Simulation summary

formula & system & functional & magnetic-ion character at the poorer band edge in DMFT, set to 0 if gapless or if a wide band determines the gap [%] \\
\hline
γ-sodium ferrite & double counting: following, kelvin: 600 & PBEsol+DMFT at 600 K & 43 \\